First-principles data

## tetragonal MgTe<sub>3</sub> (100) surface (P-42<sub>1</sub>m), thickness t = 15.5 Å
DFT-r2SCAN results
remark: doubtful: the cells may differ in a second way, such as a distortion that only some of them made, so their differences needn't come from the stated change
IP: 5.4 eV

## chalcopyrite CuGaSe<sub>2</sub> (110) surface (I-42d), thickness t = 10.1 Å
HSEsol results
IP: 6.0 eV

## orthorhombic GeSiO<sub>4</sub> (010) surface (Cmmm), thickness t = 6.1 Å
DFT-PBEsol results
IP: 8.0 eV

## trigonal Ga<sub>3</sub>AlN<sub>4</sub> (11-20) surface (P3m1), thickness t = 4.8 Å
HSE06@PBE results
IP: 6.4 eV